Simulation summary

otavite (CdCO₃)
functional: DFT-r2SCAN
DOS effective mass m_d* of the conduction band: 0.69 m0
effective density of states in the conduction band at 300 K: 1.4e+19 per cm³
CB1–CB2 separation: 1.38 eV
effective mass of a hole (m*_h): 1.8 m0
hole density-of-states effective mass: 5.1 m0
effective valence band density of states (300 K): 2.9e+20 per cm³